| Compound | System | Theory | Remark | ⁶⁷Zn NQCC (C_Q) [MHz] | Quadrupolar asymmetry parameter ηQ |
|---|---|---|---|---|---|
| underdense amorphous InGaZnO4 of density 5.24 g/cm³ | Zn atom (bonded to 4 O; 3.34 Å from the defect) at an O vacancy holding one H (charge +1; as H on metal; the missing O was bonded to 1 In, 2 Ga and 1 Zn; nearest metals Ga at 2.0 Å, Ga at 2.0 Å, Zn at 2.1 Å, In at 2.4 Å and Zn at 3.7 Å) | DFT (r2SCAN) | such values missed their lab check; a learned potential made the glass; the structure isn't a minimum in HSE06 | -23.6 | 0.17 |